HSE06 predicts that Ba3In2O6 (space group I4/mmm) (+1.5% uniaxial strain along [100]) has a calculated minimum direct energy gap of 2.789 eV.